First-principles data

dried a-SiO₂ with strained, exposed Si sites and 1.4 free OH/nm², reaction Si3H8 → SiH(SiH3)2* + H* (opening one of the surface's Si-O bonds), in-plane cell area 1.45 nm²; HSE06-D3(BJ)//r2SCAN+rVV10 (remark: not checked against measurements; one patch of a glass that a learned potential made; the slab has a lower form); adsorbed-product state energy with respect to the isolated reactants -1.96 eV
Rb3Cu8Se6 [C2/m], r2SCAN structure, axes b < c < a; PBEsol + Boltzmann transport with a constant mean free path (remark: the same calculation in r2SCAN missed its lab check; so anisotropic that a polycrystal's value can lie far from the mean); 1/(e·abs(mean RH)) at 295 K 0.773 ×10²² cm⁻³; μH/λ at 295 K (mean free path λ in nm) 1.50 cm² V⁻¹ s⁻¹
alpha-quartz GeO₂ [P3₁21], (V_O–Hᵢ) defect complex, charge 0, spin 1/2, about C1 symmetry, nucleus: H with 1 O at 0.98 Å, part of the defect, 3.39 Å from the atom with the most spin; PBEsol on HSE06 geometries (remark: this charge is never the stable one); isotropic ¹H HFCC a_iso -0.96 MHz; ¹H anisotropic hyperfine constant b (A∥ = a + 2b) -1.65 MHz; N↑ − N↓ in the atom's Voronoi cell 0.004 electrons
dissociation of adsorbed AlBr₃ into adsorbed AlBr₂ and Br on Mo(321); r2SCAN+rVV10//rev-vdW-DF2 (remark: the same calculation in rev-vdW-DF2 missed its lab check; no saddle, as the path falls straight to the products; a reactant or product has no intact minimum; further bonds break past the saddle); E_max of the proposed path vs. gas-phase reactant -3.73 eV
cubic CdTe [F4̄3m], glide on (111) with slip vector 1/2[11̄0], shuffle-set slip, εzz = +3% (z along the slip-plane normal), with the work term for the corresponding constant stress; HSE06 on r2SCAN geometries (remark: not checked against measurements); unstable stacking fault energy γ_usf with relaxation only normal to the slip plane 521 mJ/m²
the reaction CH3NH2* → CH3NH* + H* on Al/Ir-terminated IrAl(110); rev-vdW-DF2 (remark: not checked against measurements); ΔE_rxn (species adsorbed separately) -0.14 eV
a 6-atom Ru cluster on a free monolayer of MoS2, with one top S in 16 missing, lowest form found, unreacted with the surface; r2SCAN+rVV10 (remark: this method missed its lab check; each separated part has a vacancy of its own); per-atom dissociation energy of the supported cluster into isolated adatoms -0.29 eV; ΔE for detaching one adatom to infinite separation on the surface 0.38 eV; dissociation energy into adsorbed 3-atom and 3-atom clusters 1.11 eV
amorphous HfO₂ film surface with an areal OH density of 6.7/nm², reaction [C2H5S]* + HfCl4 → Cl* + [C2H5S]HfCl3 at a full inhibitor layer of ethanethiol (bound by EtSH + OH* → C2H5S* + H2O; 3.3 per nm²), less one molecule per cell,, in-plane cell area 1.19 nm²; HSE06-D3(BJ)//r2SCAN+rVV10 (remark: not checked against measurements; from a constrained structure, not a true saddle; one patch of a glass that a learned potential made; the true top may be higher); energy of the transition state with respect to the separated reactants -1.24 eV; surface reaction barrier starting from the adsorbed state 1.13 eV
amorphous InGaZnO4 of low density (5.24 g/cm³), O atom (of a hydroxyl; neighbours Ga at 1.88 Å (which has 4 O), In at 2.15 Å (5 O); H at 0.993 Å; 0.99 Å from the defect) at an O vacancy holding two H (charge +2; as one H on metal and a hydroxyl; the missing O was bonded to 2 In and 2 Zn; nearest metals Zn at 1.9 Å, Zn at 2.0 Å, In at 2.3 Å, In at 2.7 Å and Ga at 3.5 Å); r2SCAN (remark: such values missed their lab check; a learned potential made the glass); ¹⁷O quadrupolar coupling constant C_Q 5.96 MHz; quadrupolar asymmetry 0.77
an O vacancy in amorphous Ga-Zn oxide (Ga:Zn = 1:5), 150-atom sample no. 2; HSE06 + transition-state theory with r2SCAN prefactors (remark: a learned potential made the glass; not checked against measurements); activation energy of diffusion for the defect in the +2 charge state, 100–400 °C 1.73 eV; log10 of the diffusion pre-exponential factor D0 in cm²/s, charge state +2, 100 to 400 °C -1.0
cubic AlLa₃ [Pm3̄m], at the r2SCAN equilibrium geometry; PBEsol + Boltzmann transport with a constant mean free path (remark: the same calculation in r2SCAN missed its lab check; the lattice has imaginary phonons at 295 K in one or more functionals); low-field ordinary Hall constant at 295 K (positive if hole-like) -0.721 ×10⁻¹⁰ m³/C
AlMe2Cl adsorbed on chlorinated rutile TiO2(110), with 2.6 terminal Cl and 2.6 bridging Cl per nm², 0.87 intact molecules per nm²; RPA+rSE@PBEsol//r2SCAN+rVV10 (remark: not checked against measurements; depends on the slab's thickness; counts from the monomer, though the vapour can be largely dimers; at best metastable, as a reacted form is lower in r2SCAN+rVV10); ΔE_ads (negative means binding) -2.12 eV
amorphous indium gallium zinc oxide with an atomic ratio of In:Ga:Zn = 3:2:1, In atom (neighbours O at 2.03, 2.05, 2.17, 2.21, 2.31 and 2.47 Å; nearest metal In at 3.07 Å; 4.82 Å from the defect) at an O vacancy (charge +1; the missing O was bonded to 2 In, 1 Ga and 1 Zn; nearest metals Ga at 2.0 Å, Zn at 2.5 Å, In at 2.7 Å, In at 3.1 Å and In at 3.6 Å); LAK on r2SCAN geometries (remark: a learned potential made the glass; it may ionize in a larger cell; this form is never the stable one in HSE06); atomic s spin population ρs in the PAW sphere 0.006 electrons; l = 1 projected spin population in the atom's PAW augmentation sphere 0.002 electrons; d spin density integrated over the atom's PAW sphere 0.000 electrons
Co(CH₂CHCH₂)(CO)₃ on Al/Co-terminated CoAl(110) in the presence of preadsorbed CH₃ (6.3 × 10¹⁴ cm⁻²), slab cell with a surface area of 1.6 nm²; optB88-vdW//rev-vdW-DF2 (remark: the same calculation in rev-vdW-DF2 missed its lab check on clean surfaces; the program warned about an electronic state); binding energy to the surface (negative if bound) -0.60 eV
Ir(111) surface with a 1/4 ML (2×2) oxygen overlayer in fcc hollow sites, Al atom (bonded to 3 Cl, and to O of the surface) of intact adsorbed AlCl3, surface coverage 0.98 nm⁻²; PBEsol ΔSCF on r2SCAN+rVV10 geometries (remark: its lab check passed, but had no case like this; its calibration, in a metal, may not carry over); Al 2p3/2 BE (vs. EF, one-point calibration to experiment) 73.90 eV
surface-bound SiFI₃ on silicon-terminated TaSi₂(101̄2); detailed balance with unit sticking on r2SCAN+rVV10//rev-vdW-DF2 (remark: the same calculation in rev-vdW-DF2 missed its lab check on binding energies); log10 of the desorption rate constant in s⁻¹ at 200 °C 11.2; log10 of the desorption rate constant in s⁻¹ at 300 °C 12.1; log10 of the desorption rate constant in s⁻¹ at 400 °C 12.8
hydroxylated bixbyite In2O3(111), with 3.4 bridging OH per nm², band of the O-H stretch of OH bonded to three In (3 modes per cell) at the reacting site before the step O-H* + HfCl4 → O-HfCl3* + HCl, 1.8 nm² cell; rev-vdW-DF2 (remark: not checked against measurements); IR intensity per cell from the dynamic dipole normal to the surface 46 km/mol
CH₃CHNCH₃ adsorption on Si-terminated MnP-type RhSi(011), axes ordered b < a < c; optB88-vdW//rev-vdW-DF2 (remark: the same calculation in rev-vdW-DF2 missed its lab check); binding energy to the surface (negative if bound) -1.62 eV; formation energy E_f with respect to gaseous CH₄, NH₃ and H₂ 1.79 eV
polar orthorhombic (Pca21) Hf₀.₅Zr₀.₅O₂ with Ga on 6.25% of the cation sites and compensating vacancies on 1.56% of the O sites, (001) thin film under +1% biaxial strain, one quasirandom Hf₁₅Zr₁₅Ga₂O₆₃ supercell; r2SCAN+rVV10; mean Bader net atomic charge on gallium 2.00 e; mean Bader net atomic charge on hafnium 2.73 e; mean Bader net atomic charge on zirconium 2.69 e; mean Bader net atomic charge on oxygen -1.35 e
gaseous Ti(NH2)2, name: diamidotitanium; B2GP-PLYP-D3(BJ)//ωB97X-D3(BJ) (remark: not checked against measurements; spin-contaminated); VEA 0.22 eV; electron affinity E(optimized neutral) − E(optimized anion) 0.30 eV; VDE of the anion 0.29 eV
gaseous SiH2Et, name: ethyldihydridosilicon; ωB97X-D3(BJ); zero-point energy 2.205 eV
elementary step Al(CH₃)₂* → Al(CH₃)* + CH₃* on Al₃Sc(111) with mixed Al/Sc termination; RPBE//rev-vdW-DF2; forward activation barrier from the adsorbed reactant 0.89 eV
zinc-blende AlAs, La_Al, neutral, defect concentration 1 × 10²⁰ cm⁻³; HSE06 (partly with r2SCAN force constants) + T-matrix and Boltzmann transport (remark: the same calculation in r2SCAN missed its lab check; from a small supercell, whose images affect the defect strongly); average rate of phonon scattering by defects at 0.5 THz 0.37 ns⁻¹; average rate of phonon scattering by defects at 1 THz 250 ns⁻¹; average rate of phonon scattering by defects at 1.5 THz 41 ns⁻¹; average rate of phonon scattering by defects at 2 THz 54 ns⁻¹; average rate of phonon scattering by defects at 3 THz 75 ns⁻¹; average rate of phonon scattering by defects at 4 THz 69 ns⁻¹
Si substituting for Al at the coincidence interface of NiAl(110) with Si-terminated 3C-SiC(111), one solute atom per 1.16 nm², matched at 10:14 surface cells, rotated by 10.9°, SiC strained by 1.4% and -0.6%; PBEsol (remark: the same calculation in r2SCAN missed its lab check; an idealized interface, with no sites tried inside the SiC; includes a transfer of charge that parted faces wouldn't have); free-surface minus interface segregation energy per solute atom (Rice-Wang, negative = embrittling), with the solute on the SiC fracture surface 1.47 eV
two-atom system of uncharged Li and C in free space, CM-frame energies, classical scattering off the repulsive wall of the lowest electronic state found; scalar-relativistic PBE0 (remark: not checked against measurements); transport cross section at 100 eV 0.745 Å²; transport cross section at 300 eV 0.322 Å²; transport cross section at 1000 eV 0.101 Å²; transport cross section at 3000 eV 0.0259 Å²
N dangling bond (backed by two Ga and one Al) near the interface of Si₃N₄ on the polar faces of Al₀.₂₅Ga₀.₇₅N, 1.0 Å into the Al0.25Ga0.75N from interface 2, the N face, (000-1), of Al0.25Ga0.75N against Si3N4, total charge 0, reaction: N• + H2 → N-H + H; HSE06 (remark: one path at one site in one model; the dangling bond's spin starts on another atom; the bonds that change differ from those named; the released atom ends up bonded, not free; an end point may not be fully relaxed; more than one step, with one saddle converged; the path dips below its start; not checked against measurements); forward reaction barrier 0.23 eV
β-Si3N4(0001) with 6.0 NH2 and 6.0 NH per nm², Al atom (bonded to 3 C, and to N of the surface) of intact adsorbed AlEt3, coverage 0.67 per nm²; r2SCAN ΔSCF on r2SCAN+rVV10 geometries (remark: its lab check passed, but had no case like this; its calibration, in a metal, may not carry over); aluminum 2p3/2 ionisation energy referred to the adsorbate-free surface's vacuum level after calibration against a single measured line 75.78 eV
bare TiN(100) slab, reaction aniline → C6H6N* + H* (by C-H scission, with the H going to the surface's N), 1.16 nm² supercell, gas pressure 10 Pa; transition-state theory on optB88-vdW//r2SCAN+rVV10 (remark: r2SCAN+rVV10 missed its lab check on sticking probabilities; the product can fall back, so it assumes a further step that takes 1 s; with estimated vibrations); log₁₀ of the net reaction rate per surface site (s⁻¹) at 150 °C, side reactions ignored -15.9; log₁₀ of the net reaction rate per surface site (s⁻¹) at 250 °C, side reactions ignored -14.5; log₁₀ of the net reaction rate per surface site (s⁻¹) at 350 °C, side reactions ignored -14.4; log₁₀ of the net reaction rate per surface site (s⁻¹) at 450 °C, side reactions ignored -14.3
hexagonal AlN [P6₃mc], wurtzite-type, uniaxial tension along [21̄1̄0] superimposed on a constant 4 GPa hydrostatic pressure, other stresses relaxed, stress and strain excluding the hydrostatic preload; r2SCAN; lateral strain normal to both the tensile axis and [0001] at 1% elongation -0.3 %; lateral strain normal to both the tensile axis and [0001] at 2.5% elongation -0.8 %; lateral strain normal to both the tensile axis and [0001] at 5% elongation -1.6 %; lateral strain normal to both the tensile axis and [0001] at 7.5% elongation -2.5 %; lateral strain normal to both the tensile axis and [0001] at 10% elongation -3.5 %; lateral strain normal to both the tensile axis and [0001] at 12.5% elongation -4.5 %
Si [Fd3̄m], ordered alloy formed by replacing 1 out of every 32 Si atoms with C, cell formula Si₃₁C, SG I4̄3m, charge 0, shear plane (111), shear direction [112̄], other σij = 0; r2SCAN; interatomic distance of the Si-Si neighbours stretched most by the load at 0% strain in shear 2.380 Å; interatomic distance of the Si-Si neighbours stretched most by the load at 1.4% strain in shear 2.387 Å; interatomic distance of the Si-Si neighbours stretched most by the load at 3.5% strain in shear 2.397 Å; interatomic distance of the Si-Si neighbours stretched most by the load at 7% strain in shear 2.413 Å; interatomic distance of the Si-Si neighbours stretched most by the load at 10.5% strain in shear 2.428 Å; interatomic distance of the Si-Si neighbours stretched most by the load at 14% strain in shear 2.441 Å
breakup of surface-bound CH₃C into adsorbed CH₃ and a C adatom on the ruthenium/silicon-terminated (110) face of RuSi with the CsCl crystal structure; harmonic transition-state theory on RPBE//rev-vdW-DF2; log10 of the forward rate constant in s⁻¹ at 200 °C -6.4; log10 of the forward rate constant in s⁻¹ at 300 °C -3.0; log10 of the forward rate constant in s⁻¹ at 400 °C -0.6; log10 of the reverse reaction rate per site in s⁻¹ at unit coverages and 300 °C 5.3
(0001) surface of wurtzite CoO bearing 5.7 bridging OH groups per square nanometre, representing cobalt native oxide, reaction O-H* + HfCp(OMe)3 → O-Hf(C5H5)(OMe)2* + MeOH (HfCp(OMe)3 = (cyclopentadienyl)trimethoxohafnium), in-plane cell area 1.40 nm²; r2SCAN+rVV10; H–O separation at the saddle point for the bond that forms 1.18 Å; Hf–O separation at the saddle point for the bond that forms 2.17 Å; dTS(O–H) of the bond cleaved in the reaction 1.23 Å; dTS(Hf–O) of the bond cleaved in the reaction 2.22 Å; lower bound on the imaginary frequency of the transition state 745 cm⁻¹; zero-point correction to the activation energy measured from the separated reactants -0.05 eV